DFT results

compound & symmetry & case & functional & remark & energy of formation [eV/atom] & experiment \\
\hline
Hf2ZrPd4Ge2Si2 & Immm & - & HSE06 & - & -0.96 & - \\
MnSe3Ta & P2_1/m & - & HSE06 & doubtful: it includes the strain energy of another functional's geometry & -0.79 & - \\
AuGaHg2Te4 & I-4 & - & PBEsol+D3(BJ) & doubtful: it includes the strain energy of another functional's geometry & -0.09 & - \\
MoNbS6Ti & P3m1 & - & PET-OMat-S (machine-learned potential) & doubtful: it includes the strain energy of another functional's geometry & -0.99 & - \\
MoNb2P5Ta2 & P-6m2 & P-6m2-type order, 7% pairs of dissimilar atoms & r2SCAN & - & -0.97 & - \\
GaO3Sb & Pnma & - & r2SCAN & - & -1.56 & - \\
Co2CuTa & Fm-3m & - & RPA@r²SCAN & doubtful: it includes the strain energy of another functional's geometry & -0.05 & - \\
Ag3AlPd4 & I4/mmm & - & r²SCAN+SOC & - & -0.33 & - \\
BrErS & Pmmn & - & PET-OMat-S+D3(BJ) (machine-learned potential) & - & -2.22 & - \\
W5TiNi2 & P-4m2 & - & r²SCAN+rVV10 & - & 0.10 & - \\
AgNaSc2Te4 & Ima2 & - & PET-MAD-S 1.6 (machine-learned potential) & - & -1.11 & - \\
FeMn & P-6m2 & P-6m2-type order, 56% pairs of dissimilar atoms & RPA@PBEsol & doubtful: it includes the strain energy of another functional's geometry & 0.20 & - \\
Al3AuNb2 & R-3m & - & PBEsol & - & -0.45 & - \\
MgS2Ti6 & P-62m & - & r2SCAN & - & -0.54 & - \\
BiSc4SnTe2 & P2/m & - & PBEsol & - & -0.96 & - \\
As3GaIn2 & P-4m2 & - & MS2 & doubtful: it includes the strain energy of another functional's geometry & -0.24 & - \\
Pd5Ag2Sb & I4/mmm & - & r2SCAN & - & -0.25 & - \\
Co3SiZn2 & P-3m1 & - & RPA@r²SCAN & - & -0.16 & - \\
Cr3Hf2N7Ti2 & R3m & - & PBEsol & - & -1.35 & - \\
CuInSbTe4 & Imma & - & PBEsol & - & -0.08 & - \\
S2Se2Te2Zr3 & P3m1 & - & r²SCAN+rVV10 & doubtful: it includes the strain energy of another functional's geometry & -1.28 & - \\
Sc3IrGaAl2SnGe & Ima2 & - & r2SCAN & - & -0.85 & - \\
Cs3Bi & P63/mmc & - & PET-MAD-S 1.6 (machine-learned potential) & - & -0.50 & - \\
Ge4HgIr8Li3 & I4/mmm & - & r2SCAN & - & -0.10 & - \\
MoB-type tungsten monoboride & - & - & HSE06 & - & -0.39 & formation enthalpy -63 kJ/mol (α, tetragonal Bg α-MoB-type, 298 K) \\
Nb5W & Cmmm & - & PET-OMat-S (machine-learned potential) & - & 0.00 & - \\
SiTi3 & Cmcm & - & PBEsol & - & -0.53 & - \\
AlCoMnRh & F-43m & - & r2SCAN & - & -0.59 & - \\
AlN4Sc2Y & Cm & - & PET-OMAD-S+D3(BJ) (machine-learned potential) & - & -1.86 & - \\
Hg3Se4Sn3Te2 & C2/m & - & PET-OMAD-S (machine-learned potential) & - & -0.23 & - \\
Pt6SbSi & P4/mmm & - & HSE06 & doubtful: it includes the strain energy of another functional's geometry & -0.35 & - \\
Mn5Pd & Pmmm & - & RPA@r²SCAN & - & 0.12 & - \\